Computed values

* ordered Zr0.5Ti0.5H in P-4m2, tetragonal, neutral H vacancy (next to 4 Ti), 32-site supercell: DFT-PBE average nearest-neighbor outward relaxation at the defect site -0.081 Å, maximum host-atom displacement Δr_max 0.086 Å
* MgO2 in Pa-3, neutral Mg vacancy, 24-atom cell: DFT-r2SCAN average nearest-neighbor outward relaxation at the defect site 0.107 Å, maximum host-atom displacement Δr_max 0.109 Å
* Co2AlO4 in Imma, orthorhombic, neutral O vacancy (next to 2 Al and 2 Co), 28-site supercell: DFT-PBE average nearest-neighbor outward relaxation at the defect site -0.006 Å, maximum host-atom displacement Δr_max 0.165 Å
* MnCr2O4 in I41md, neutral Cr-on-Mn antisite, 28-atom cell: DFT-PBEsol average nearest-neighbor outward relaxation at the defect site -0.031 Å, maximum host-atom displacement Δr_max 0.075 Å
* Pd5InP in P4/mmm, tetragonal, neutral Pd-on-P antisite defect, 28-site supercell: DFT-PBE average nearest-neighbor outward relaxation at the defect site 0.135 Å, maximum host-atom displacement Δr_max 0.135 Å
* corundum-type indium sesquioxide in R-3c, rhombohedral, neutral O vacancy, 30-site supercell: DFT-PBE average nearest-neighbor outward relaxation at the defect site -0.059 Å, maximum host-atom displacement Δr_max 0.219 Å
* Pd5CdAs in P4/mmm, neutral Pd vacancy (12-fold site), 28-atom cell: DFT-r2SCAN average nearest-neighbor outward relaxation at the defect site -0.019 Å, maximum host-atom displacement Δr_max 0.059 Å
* BaSb2O6 in P-31m, neutral O vacancy, 27-atom cell: DFT-PBEsol average nearest-neighbor outward relaxation at the defect site -0.053 Å, maximum host-atom displacement Δr_max 0.205 Å